Calculated properties

Si on Hf's site next to a vacancy of O in HfZrO4 (Pc) (polar orthorhombic phase, Hf and Zr in alternate (001) planes, charge 0, on the O site with 2 Hf at 2.04 to 2.13 Å and 1 Zr at 2.17 Å, atom: O with 1 Si at 1.69 Å and 2 Zr at 2.12 to 2.25 Å, 1.7 Å from the defect) was studied in r2SCAN ΔSCF (remark: such values missed their lab check), where its oxygen 1s core-electron binding energy minus its value at the same site in the defect-free lattice equals 0.81 eV, its O 1s core-level shift with respect to the site-averaged pristine bulk value equals 0.59 eV, its O 1s initial-state CLS vs. the equivalent site in defect-free bulk equals 0.57 eV and its final-state contribution to the O 1s core-level shift relative to the same site in the perfect crystal equals 0.24 eV. N substituting for O in a stack of amorphous HfO2 sandwiched between W(110) electrodes, with 6.2 nm⁻² of excess O (1.3 Å from the electrode's outer plane at interface 1, at a site bonded to 1 Hf + 2 W, 8.8×10¹³ per cm²) was studied in r²SCAN (remark: one site in one model), where its defect-to-electrode electron transfer (Bader charge analysis) equals -0.35, its nearest-neighbour distance of the N atom (N–W) equals 2 Å and its charge state of the N atom by Bader charge partitioning equals -1.55 e. Within DD-PBE0, F on O's site in amorphous In-Ga-Zn oxide (In:Ga:Zn = 3:2:1) (at an O site originally bonded to Zn at 2.01 Å, In at 2.04 Å, In at 2.10 Å, Fermi level at the conduction band minimum, against ½F2 and ½O2) (remark: a learned potential made the glass; not checked against measurements; one site in one model) is found to have a formation energy at charge +1 of -1.20 eV and a formation energy at charge -1 of -0.49 eV. Within r²SCAN, a Ga atom (bonded to 4 O; 3.71 Å from the defect) at an O vacancy holding two H (charge +2; as one H on metal and a hydroxyl; the missing O was bonded to 2 In, 1 Ga and 1 Zn; nearest metals Ga at 2.0 Å, In at 2.2 Å, Zn at 2.5 Å, In at 2.5 Å and Zn at 3.2 Å) in non-crystalline InGaZnO4 (remark: not checked against measurements; a learned potential made the glass; without the cell's charged background, about 0.2 eV higher per unit of positive charge; with the core hole its sign may differ) is found to have an initial-state Ga 1s core-level binding energy shift relative to the Ga average in the defect-free film of 0.06 eV and an initial-state Ga 1s core-level binding energy shift relative to the same atom in the defect-free structure of 0.10 eV. Within LAK on r2SCAN geometries, a Zn atom (bonded to 3 O and 1 H; to 3 O without the defect; 1.78 Å from the defect) at interstitial H (charge -1; as H on metal; nearest metals Zn at 1.6 Å, Zn at 1.8 Å, Zn at 1.9 Å, Zn at 3.3 Å and Zn at 3.4 Å) in amorphous gallium zinc oxide with an atomic Ga:Zn ratio of 1:5 (remark: such values missed their lab check; a learned potential made the glass; usually not the lowest form at this charge) is found to have a ⁶⁷Zn quadrupole coupling C_Q (eQV_zz/h) of -26.1 MHz. An O atom (bonded to 2 In and 1 Ga; 2.40 Å from the defect) at interstitial H (charge +1; as a hydroxyl; nearest metals Ga at 2.5 Å, In at 2.7 Å, In at 3.0 Å, In at 3.3 Å and Zn at 3.5 Å) in non-crystalline In–Ga–Zn oxide with [In]:[Ga]:[Zn] = 2:1:1 was studied in HSE06 on r2SCAN geometries (remark: such values missed their lab check; a learned potential made the glass), where its nuclear quadrupole coupling constant C_Q of ¹⁷O equals 4.99 MHz. Within ωB97X-D3(BJ), gaseous ReI2 (name: rhenium diiodide) is found to have a ZPVE of 0.030 eV. O at an interstitial site in β-silicon nitride (net spin 1 μB at charge -1 and 0 μB at charge -2) was studied in HSE06 (remark: one charge is never the lowest (negative U); the carrier changes its orbital on the way; one vibration describes it poorly; such barriers missed their lab check, and real ones can be far lower), where its classical electron capture barrier at charge -1 from the configuration coordinate diagram equals 0.80 eV, its activation barrier for capture of an electron at charge -1, Marcus model equals 0.41 eV and its Marcus barrier for hole capture in charge state -2 equals 0.07 eV. Within HSE06, wurtzite AlN with Mg on 8.33% of the cation sites and O on 8.33% of the anion sites (stress-free, one quasi-random Al44Mg4N44O4 cell, single domain) (remark: not checked against measurements) is found to have a piezoelectric coefficient e33 of 1.61 C/m2, a piezoelectric coefficient e31 of -0.63 C/m2, a piezoelectric coefficient e15 of -0.33 C/m2 and an effective piezoelectric stress coefficient e31,f of a clamped film of -1.14 C/m2. Within BEEF-vdW on rescaled rev-vdW-DF2 geometries, substitutional Ag at the Pt site 1.0 Å below the Si-terminated PtSi(011) surface (axes b < a < c, Ag relaxes off the site) (remark: the same calculation in rev-vdW-DF2 missed its lab check on pure metals) is found to have a substitutional energy of Ag at the Pt site (μ_Ag and μ_Pt from the pure solids) of 1.71 eV and an E_seg (vs. equivalent site 4.0 Å deep, negative when this site is preferred) of -0.52 eV. Within harmonic transition-state theory on optB88-vdW//rev-vdW-DF2, the surface reaction AlH* ⟶ Al* + H* on the Al/Sc-terminated Al3Sc(111) slab (remark: the same calculation in rev-vdW-DF2 missed its lab check on barriers) is found to have a log₁₀ of the forward rate constant kf (s⁻¹) at 200 °C of 9.4, a log₁₀ of the forward rate constant kf (s⁻¹) at 300 °C of 10.0, a log₁₀ of the forward rate constant kf (s⁻¹) at 400 °C of 10.5 and a log10 of the reverse rate constant in s⁻¹ at 300 °C, per site at unit coverages of 8.2. Diffusion of interstitial F in rhodium aluminide (RhAl) (#221) (under 1 bar each of HF and H2, as if the solution stayed dilute and no compound formed) was studied in PBEsol + harmonic transition-state theory on rescaled r2SCAN geometries and vibrations (remark: not checked against measurements), where its log₁₀[Φ/(atoms m⁻¹ s⁻¹)] at 100 °C equals -39.5, its log₁₀[Φ/(atoms m⁻¹ s⁻¹)] at 400 °C equals -13.9 and its log₁₀[Φ/(atoms m⁻¹ s⁻¹)] at 800 °C equals -2.0. Within PW6B95-D3(BJ)//ωB97X-D3(BJ), the product complex of the gas-phase protolysis Cu(iPr-amd) + HCl → CuCl + HiPr-amd (singlet; HiPr-amd: N,N'-diisopropylacetamidine, iPr-amd: N,N'-diisopropylacetamidinate) (remark: not checked against measurements) is found to have an enthalpy relative to the separated reactants at 298 K of -271.5 kJ mol⁻¹. Within r2SCAN+rVV10, an N atom (in C2H6N; bonded to 2 C, and to 2 Mo of the surface) of the adsorbed product of the step Ti(NMe2)4 → Ti(NMe2)3* + NMe2* on Mo(110) (clean surface) (coverage 0.89 per nm²) (remark: the product may have lower forms) is found to have a minimum N–C bond length of 1.46 Å, a max. N-C bond distance of 1.47 Å, a minimum adsorbate–substrate bond length d(N–Mo) of 2.20 Å, a d_max(N–Mo) to the surface of 2.24 Å and a z − z(top heavy atom of the adsorbate-free surface) of 1.9 Å. The intrinsic stacking fault (ISF) on (111) in cadmium selenide (CdSe) (#216) was studied in r²SCAN, where its expansion normal to the fault plane equals 0.003 Å and its change in electron potential energy across the fault in the direction of the cation face equals 0.054 eV. the gas-phase ion-pair formation e⁻ + GeEtCl → GeEt⁺ + Cl⁻ + e⁻ was studied in r2SCAN-D4//ωB97X-D3(BJ) (remark: not checked against measurements), where its thermodynamic energy threshold E_thr at 0 K equals 7.52 eV. the Ru monomer on Ta(110) with a quarter of the first-layer atoms replaced by Cr was studied in r2SCAN+rVV10 (remark: this method missed its lab check on metal adatoms; the program warned about an electronic state; the added element's arrangement is assumed), where its adsorption energy referenced to the isolated gas-phase atom (negative if bound) equals -6.693 eV. The reaction O-H* + Ru(EtCp)2 → O-Ru(EtCp)* + EtCpH (Ru(EtCp)2 = bis(ethylcyclopentadienyl)ruthenium) at a full inhibitor layer of butanethiol (bound by BuSH + OH* → C4H9S* + H2O; 5.7 per nm²), less one molecule per cell, on wurtzite CoO(0001) with 5.7 bridging OH per nm² (a model of cobalt's native oxide) (1.40 nm² cell) was studied in r2SCAN+rVV10 (remark: not checked against measurements; a structure isn't fully relaxed; from a constrained structure, not a true saddle), where its ETS relative to the separated reactants equals 5.76 eV, its transition-state energy relative to the adsorbed state equals 6.37 eV and its shift of the transition-state energy by the inhibitor, inhibited less uninhibited surface, each at its best site equals 4.93 eV. CaCu2Sn2 (C2/m) (r2SCAN structure, axes b < c < a) was studied in LAK + Boltzmann transport with a constant relaxation time (remark: the same calculation in r2SCAN missed its lab check on Hall coefficients for a constant mean free path), where its ordinary Hall effect (OHE) coefficient averaged over orientations at 295 K (weak field, negative for electrons) equals 1.61 ×10⁻¹⁰ m³/C. La7Pd3 (#186) (r2SCAN structure) was studied in HSE06, where its resistivity–mean free path product for transport along a, constant-λ approximation equals 41.3 ×10⁻¹⁶ Ω m², its ρλ along the c axis at constant λ equals 22.9 ×10⁻¹⁶ Ω m² and its constant-mean-free-path ρλ (harmonic mean over the three principal axes) equals 32.5 ×10⁻¹⁶ Ω m². Within r²SCAN, Cu substituting for Al at the coincidence interface of Al-terminated θ-CuAl2(001) with Ti(0001) (substituting for Al 1.1 Å from the interface plane, one antisite atom per 1.08 nm², matched at 3:15 surface cells, rotated by 15°, Ti strained by 0.1% and -3.6%) (remark: not checked against measurements; an idealized interface, with no sites tried inside the Ti; the partner has distorted; may not be fully relaxed; the host has moments that may be an artifact; the interface was relaxed in a higher electronic state) is found to have a segregation energy E_seg (zero: solute substituting in bulk CuAl2, negative: bound) of -0.43 eV. H diffusion toward the bulk at the Ir(111) surface (1.7 H atoms/nm², from its most stable site up to 2.15 Å deep to that 2.15 to 4.3 Å deep, no tunneling) was studied in RPBE + harmonic transition-state theory on rescaled rev-vdW-DF2 geometries and vibrations, where its log10 k (k in s⁻¹) at 200 °C equals 9.3, its log10 k (k in s⁻¹) at 300 °C equals 10.0 and its log10 k (k in s⁻¹) at 400 °C equals 10.5. a free-standing (0001) film of 8 cation layers cut from α (corundum, R-3c) Al2O3 (indexed on a 4.8 × 4.8 × 13.0 Å cell, with 1 × (3 O replaced by 2 N) on each face per 20 Å² cell) was studied in r2SCAN+rVV10 (remark: not checked against measurements; it may have no barrier to the lower form; only metastable), where its cation Bader charge averaged over cation layer 1 (layer 1 at the face with the higher vacuum level) equals 2.44 e, its cation Bader charge averaged over cation layer 2 (layer 1 at the face with the higher vacuum level) equals 2.47 e, its cation Bader charge averaged over cation layer 3 (layer 1 at the face with the higher vacuum level) equals 2.51 e, its cation Bader charge averaged over cation layer 4 (layer 1 at the face with the higher vacuum level) equals 2.52 e, its cation Bader charge averaged over cation layer 5 (layer 1 at the face with the higher vacuum level) equals 2.52 e and its cation Bader charge averaged over cation layer 6 (layer 1 at the face with the higher vacuum level) equals 2.50 e. Within harmonic transition-state theory on RPBE//rev-vdW-DF2, the surface reaction CH3C_ads → CH3_ads + C_ads at the Ni/Si-terminated (111) surface of NiSi is found to have a log₁₀ of the forward rate constant kf (s⁻¹) at 200 °C of -9.8, a log₁₀ of the forward rate constant kf (s⁻¹) at 300 °C of -5.8 and a log₁₀ of the forward rate constant kf (s⁻¹) at 400 °C of -3.0.